Simulation summary

According to r2SCAN, the (103) face of Li3Sr3Ni4N4 (No. 71) (terminated by a half layer of Li, with LiSr beneath) has a Δz of surface Li (positive away from the slab center) of 0.07 Å.